Computed values

HSE06 predicts that cubic Ca₃Mg (#221) has a formation energy of 0.0 eV atom⁻¹. PBEsol predicts that Ir2SnGeTe8 (P-1) has an incompressibility of 54 GPa. AFQMC predicts that CdSiP2 (I-42d) has an E_coh of 3.497 eV atom⁻¹. PBEsol+DMFT gives tetragonal FeNiPt₂ (#123) (biaxially strained by +1% in the (001) plane) a maximum long-time d-shell magnetic moment in the paramagnetic phase of 2.832 Bohr magnetons and a largest instantaneous d-shell magnetic moment of 2.992 Bohr magnetons.